DFT results

At the r²SCAN level, PbRe2O6 [R-3m] shows an absolute value of the spin moment μ_S at the Re site (SOC included) of 0.34 μ_B.
According to r²SCAN, Y2CoOs3 [R-3m] has an absolute value of the spin moment μ_S at the Co site (SOC included) of 1.50 μ_B and a net spin magnetic moment including spin–orbit interaction of 1.16 μB per formula unit.
According to r²SCAN, HfMn4In [F-43m] has an absolute value of the spin moment μ_S at the Mn site (SOC included) of 3.26 μ_B.
According to r²SCAN+rVV10, Nb2WTe4Se2 [R3m] has an absolute value of the spin moment μ_S at the Nb site (SOC included) of 0.43 μ_B.